- reaction MoCp2Cl2* → MoCpCl2* + (Cp)* on Mo(110) precovered with 6.8 Cl per nm², cell cross-section 1.75 nm^2: harmonic transition-state theory on RPBE//rev-vdW-DF2 (remark: the path may rise further; any barrier to entering the layer is left out; only an estimate, as no saddle converged; may be too fast, as any rise to the separated fragments isn't counted) log10 of the reaction probability per collision from the gas (300 °C, if the layer doesn't block it) -27.3
- dissociation of adsorbed HCHO into adsorbed HCO and H on Ru(0001) at an EtCp precoverage of 1.9 nm⁻², cell cross-section 1.59 nm^2: harmonic transition-state theory on r2SCAN+rVV10//rev-vdW-DF2 (remark: the same calculation in rev-vdW-DF2 missed its lab check on clean surfaces' barriers; any barrier to entering the layer is left out) log10 of the reaction probability per collision from the gas (300 °C, if the layer doesn't block it) 0.0
- reaction HCOOH* → HCO* + OH* on Rh(211) precovered with 1.7 (MeCp) per nm², cell cross-section 1.78 nm^2: harmonic transition-state theory on r2SCAN+rVV10//rev-vdW-DF2 (remark: the same calculation in rev-vdW-DF2 missed its lab check on clean surfaces' barriers; the layer has a lower arrangement that the search missed; any barrier to entering the layer is left out; the slab's lower magnetic state isn't used) log10 of the reaction probability per collision from the gas (300 °C, if the layer doesn't block it) 0.0
- dissociation of adsorbed HI into adsorbed H and I on Ir(111) with 7.8 preadsorbed CO per nm², cell cross-section 1.03 nm^2: harmonic transition-state theory on rev-vdW-DF2 (remark: this method missed its lab check on clean surfaces' barriers; the layer rearranges into a higher form than its reference, and a lower one may exist; any barrier to entering the layer is left out; the saddle is mainly another motion than the bond's breaking) log10 of the reaction probability per collision from the gas (300 °C, if the layer doesn't block it) -0.2